First-principles data

With PBEsol on HSE06 geometries, we obtain for Sb on Ga's site in wurtzite GaN in P63mc (charge +1, spin 1/2, about C3v symmetry, nucleus: Ga with 4 N at 1.93 to 1.96 Å, 1.96 Å from the atom with the most spin, mean of 3 alike) a nuclear quadrupole coupling constant (NQCC) of gallium-69 of 11.2 MHz and an atomic spin population (Voronoi partitioning) of 0.003 electrons.